| Formula | Space group | Method | Theoretical largest gap near E<sub>F</sub> [eV] | Theoretical gap between the highest occupied and lowest unoccupied levels [eV] |
|---|---|---|---|---|
| BeGePAs | I2<sub>1</sub>2<sub>1</sub>2<sub>1</sub>, No. 24 | HISS | 1.702 | 1.702 |